Relaxed structures from a DFT study of the etch step (*Ge)2GeI2 → the surface without it + GeI2(g) (GeI2 leaving; once the site has reacted with 1 HI) on Ge(100)-(2×1), with one H on each dimer atom

They can include metastable forms, forms that only their symmetry keeps from distorting, and reference structures, such as a clean host or a free molecule. Many lattices were held, and may come from another functional. Learned potentials proposed many of the starting structures, and made any amorphous part.

A slab (56 Ge, 24 H and 2 I atoms), relaxed in r2SCAN+rVV10 with the first 32 atoms held:
82
Lattice="11.3135 0 0 0 11.3135 0 0 0 25" pbc="T T F"
H 3.677 0.849 6.007
H 9.331 0.846 6
H 4.808 1.98 6.007
H 10.467 1.982 6
H 0.846 3.674 6
H 6.505 3.677 6.007
H 1.982 4.811 6
H 7.637 4.808 6.007
H 3.674 6.503 6
H 9.334 6.505 6.007
H 4.811 7.639 6
H 10.465 7.637 6.007
H 0.849 9.334 6.007
H 6.503 9.331 6
H 1.98 10.465 6.007
H 7.639 10.467 6
Ge 2.828 0 6.937
Ge 8.485 0 6.937
Ge 0 2.828 6.937
Ge 5.657 2.828 6.937
Ge 2.828 5.657 6.937
Ge 8.485 5.657 6.937
Ge 0 8.485 6.937
Ge 5.657 8.485 6.937
Ge 1.414 1.414 8.352
Ge 7.071 1.414 8.352
Ge 4.243 4.243 8.352
Ge 9.899 4.243 8.352
Ge 1.414 7.071 8.352
Ge 7.071 7.071 8.352
Ge 4.243 9.899 8.352
Ge 9.899 9.899 8.352
Ge 8.529 2.786 9.744
Ge 11.294 0.022 9.759
Ge 2.822 2.851 9.769
Ge 0.011 5.641 9.782
Ge 5.626 5.687 9.762
Ge 2.833 8.477 9.754
Ge 8.463 8.488 9.769
Ge 5.673 11.302 9.779
Ge 7.09 4.222 11.034
Ge 4.264 1.449 11.139
Ge 9.863 7.046 11.147
Ge 1.4 9.903 11.105
Ge 4.206 7.092 11.241
Ge 9.917 1.407 11.26
Ge 1.445 4.251 11.257
Ge 7.065 9.869 11.251
Ge 2.833 0.011 12.466
Ge 5.707 2.911 12.499
Ge 8.414 5.586 12.509
Ge 11.29 8.482 12.482
Ge 0.041 2.845 12.7
Ge 2.842 5.68 12.745
Ge 5.627 8.459 12.721
Ge 8.479 11.283 12.683
Ge 1.537 1.384 14.018
Ge 7.041 1.477 13.977
Ge 9.844 4.272 14.016
Ge 6.881 6.751 14.029
Ge 9.909 9.783 14.023
Ge 4.15 9.976 14.024
Ge 4.592 4.468 14.051
Ge 1.323 7.167 14.051
Ge 5.193 0.519 15.249
Ge 3.54 2.417 15.178
Ge 10.715 6.197 15.255
Ge 8.826 7.855 15.258
Ge 2.266 9.055 15.3
Ge 0.497 10.814 15.287
Ge 8.458 2.835 15.409
H 9.356 1.9 16.241
H 7.602 3.684 16.369
Ge 1.603 4.227 16.553
H 5.553 0.183 16.713
H 3.114 2.672 16.69
H 11.062 5.852 16.741
H 8.552 8.266 16.725
H 0.123 11.196 16.736
H 2.646 8.717 16.753
I 3.321 5.761 17.783
I 0.406 2.959 18.48
